Computed values

transition-state theory on r2SCAN+rVV10 (no better than guessing on published processes) run on bare Cu(111) versus amorphous SiO2 with 4.1 OH per nm², initial uptake of dicarbonyl(methylcyclopentadienyl)(nitrosyl)molybdenum with no inhibitor, precursor at 10 Pa (remark: this method missed its lab check on sticking probabilities; first steps on ideal surfaces, not a film's selectivity; one patch of a glass that a learned potential made; the slab has a lower form; this approach missed its lab check on selectivity) finished: base-10 logarithm of the uptake rate on Cu(111) relative to SiO2 at 150 °C = 13.4, base-10 logarithm of the uptake rate on Cu(111) relative to SiO2 at 250 °C = 11.2